Crystal & Space group & Method & Result \\
\hline
Cu2MgSiSSe3 & Cm, #8 & DFT (PBEsol) & lowest ω_opt(Γ) (< 0 if imaginary) 56.66 cm-1; energy at which optical absorption first reaches 10 per micrometre 2.139 eV; 589 nm reflectivity 30.47 %; real part of the complex refractive index at 589 nm 3.405; absorption index k at 589 nm 0.431; real part of the complex refractive index at 193 nm 2.308 \\
Mo8Pd & I4/mmm & SevenNet-0 (machine-learned potential) & lowest ω_opt(Γ) (< 0 if imaginary) 62.27 cm-1 \\